Computed values

With r²SCAN+rVV10//rev-vdW-DF2, we obtain for Co(CH3N(CH2)CH2CH2N(CH3)CH3) adsorbed on Al/Co-terminated CoAl(110) precovered with 4.4 AlCl per nm² (cell cross-section 0.91 nm^2) (remark: the same calculation in rev-vdW-DF2 missed its lab check on clean surfaces; the energy of spin polarization is rev-vdW-DF2's; the slab's lower magnetic state isn't used) a formation energy relative to Co(s), CH<sub>4</sub>(g), NH<sub>3</sub>(g) and H<sub>2</sub>(g) of 5.98 eV. With HISS, we obtain for a Si vacancy near the interface of HfO<sub>2</sub>/SiO<sub>2</sub> on Si (110) (interface 1, SiO<sub>2</sub> against the upper (110) face of Si, 6.5 Å into the Si, site bonded to 4 Si, Fermi level set to the Si valence-band maximum, relative to Si) (remark: one site in one model; a nearby site is lower; a lower state of another sort isn't counted; a broken-symmetry spin state; not checked against measurements) a formation energy, charge state 0 of 3.98 eV.